Calculated properties

Sn₂S₃Se (No. 8)
functional: MACE-MPA-0 (machine-learned potential)
remark: doubtful: it includes the strain energy of another functional's geometry
total energy with respect to the Cm configuration with 33% unlike-atom pairs: 1.176 meV/atom